First-principles data

## a-InGaZnO₄ (low density, 4.75 g/cc), O atom (bonded to 2 In, 1 Ga and 1 Zn at 1.90 to 2.32 Å), non-defective cell, melt-quench realization 7
LAK on r²SCAN geometries results
remark: such values missed their lab check; a learned potential made the glass
C_Q(¹⁷O): -2.25 MHz